compound & symmetry & system & theory & remark & energy relative to the Pna21 order [meV/atom] \\
\hline
orthorhombic silver indium telluride & Pca2$_{1}$ & - & DFT-PBEsol & - & 52.69 \\
BeZnTe2 & Pm & Pm order with 50% unlike pairs & AM05 & doubtful: it includes the strain energy of another functional's geometry & 11.49 \\